Ir2NiSi6 (Immm, No. 71), (100) facet, 3.9 Å slab | LDA | surface energy γ 1.67 J/m2
PtGa (P213), neutral Ga-on-Pt antisite, 32-atom cell, Ga-rich | PBE | E_form 0.29 eV
L10 NiFe (P4/mmm), (110) surface, 3.5 Å film | RPBE | vacuum work function 4.45 eV
β-Ga2O3 (C2/m, No. 12) | r²SCAN+rVV10 | theoretical largest Eg near the Fermi energy 2.986 eV | theoretical E_LUMO − E_HOMO 2.986 eV [experimental value: band gap = 4.8 eV]
BiSbTe3, two-dimensional structure | PBE | EA 4.28 eV
LaMn2Si2 (I4/mmm), neutral Si-on-Mn antisite, 25-atom cell | PBE | DOS within ~0.4 eV of EF 0.691 states/eV per atom | spin polarization near the Fermi level -17.40 % | total magnetic moment per cell 16.77 μ_B | max. atomic spin moment ms 2.110 μ_B
MgTiO3 (C2/m, No. 12), neutral O monovacancy (5-fold site), 30-atom host supercell, chemical potentials taken from the elemental phases | r2SCAN | E_form 6.57 eV
Nb4P4Se3S (C2, No. 5) | PBEsol | formation energy per atom -0.85 eV per atom
diamond cubic Si (Fd-3m, No. 227), neutral Cu in an interstitial position, 54-atom host supercell, chemical potentials taken from the elemental phases | WC (remark: doubtful: it includes the strain energy of another functional's geometry) | E_form 1.37 eV
γ-P3N5 (Imm2, No. 44), (100) facet, 3.9 Å slab | PBE+D4 | surface energy γ 2.90 J/m2
In5P4As (R3m, No. 160) | MACE-MPA-0 (machine-learned potential) | elastic modulus C44 23.09 GPa | Voigt-Reuss-Hill Poisson ratio ν_VRH 0.321 | empirical-model Hv 4.027 GPa | polycrystalline longitudinal sound velocity 4.630 km s⁻¹ | speed of sound (shear waves, polycrystal) 2.380 km s⁻¹ | Debye temperature from elastic constants 263.7 K
Sn4S6TeSe (Pm, No. 6) | LDA | DOS within ~0.4 eV of EF 0.135 states/eV per atom | mixing enthalpy with respect to Pmc21 Sn2S3Se and Pmc21 Sn2S3Te 0.864 meV per atom